Calculated properties

MoFeSb [F-43m]
functional: DFT (r2SCAN)
states at the Fermi level: 0.77 per eV per atom

PdPt6Al [P4/mmm]
functional: DFT (r2SCAN)
resistivity times mean free path along worst axis: 8.24 ×10⁻¹⁶ Ω m²